Computed values

amorphous silicon-nitrogen (42.9 at.% Si and 57.1 at.% N), Ti interstitial, mean over sites | DFT-HSE06 (remark: this method failed its lab check in oxides; a learned potential made the glass) | transition level ε(+1/+3) measured from the VBM 1.59 eV | transition level ε(+1/+3) measured down from the CBM 2.62 eV | transition level ε(0/+2) measured from the VBM 2.25 eV | transition level ε(0/+2) measured down from the CBM 1.96 eV
amorphous Zr–O (33.3 at.% Zr and 66.7 at.% O), Cl interstitial, mean over sites | DFT-r2SCAN (remark: the same calculation in HSE06 failed its lab check; a learned potential made the glass) | transition level ε(0/+1) measured from the VBM 1.21 eV | transition level ε(-1/0) measured from the VBM 0.64 eV | transition level ε(-1/+1) measured from the VBM 0.92 eV